Formula & Symmetry & System & Functional & Remark & Result \\
\hline
HfCo4Ge6 & I-42m, No. 121 & +1% uniaxial strain along [110] & MACE-MPA-0 (machine-learned potential) & - & elastic strain energy 0.519 meV/atom; uniaxial stress (tension positive) 1.148 GPa \\
wurtzite germanium carbide & - & -1.5% biaxial strain in the (0001) plane & DFT-PBEsol & - & elastic strain energy 8.670 meV/atom; mean in-plane stress σ_∥ (positive = tensile) -7.955 GPa \\
LaNi2Ge & Cmcm, No. 63 & -1.6% biaxial strain in the (001) plane & CHGNet 0.3.0 (machine-learned potential) & - & elastic strain energy 2.176 meV/atom; mean in-plane stress σ_∥ (positive = tensile) -1.270 GPa \\
Mn3AuN & P-4m2, No. 115 & -1.5% biaxial strain in the (110) plane & MACE-MPA-0 (machine-learned potential) & doubtful & elastic strain energy 4.616 meV/atom; mean in-plane stress σ_∥ (positive = tensile) -3.999 GPa \\
vacancy-ordered double perovskite Cs2TeBr6 & Fm-3m & +1.5% uniaxial strain along [001] & DFT-PBEsol & - & elastic strain energy 0.265 meV/atom; uniaxial stress (tension positive) 0.191 GPa \\
Cs2SiH6 & Fm-3m, No. 225 & -2% uniaxial strain along [001] & PET-OMAD-S (machine-learned potential) & - & elastic strain energy 0.405 meV/atom; uniaxial stress (tension positive) -0.379 GPa \\
BaTl2O4 & Cmcm & +1% uniaxial strain along [001] & PET-OMAD-S (machine-learned potential) & - & elastic strain energy 0.452 meV/atom; uniaxial stress (tension positive) 0.919 GPa \\
Ti2Pd3NiGe3 & Amm2, No. 38 & -2.25% biaxial strain in the (001) plane, other dimensions held & PET-MAD-S 1.6 (machine-learned potential) & - & elastic strain energy 17.05 meV/atom; mean in-plane stress σ_∥ (positive = tensile) -8.505 GPa \\